Computed values

Crystal & Space group & Functional & Remark & E − E(Cmmm) [meV atom⁻¹] \\
\hline
Al1 V1 & Pmma, orthorhombic & DFT-LDA & doubtful: it includes the strain energy of another functional's geometry & 14.56 \\